DFT results

compound & symmetry & case & theory & result \\
\hline
Sr₃SbP (001) & Pnma & terminated by 2 Sr, with Sr beneath, from the bulk band edges & r²SCAN+rVV10 & ionization energy 3.13 eV \\
zinc-blende ZnTe & - & Hf substituting for Zn & DD-RSH-CAM & (-/2-) double acceptor level above the valence band 2.73 eV; (-/2-) double acceptor level below the conduction band 0.07 eV \\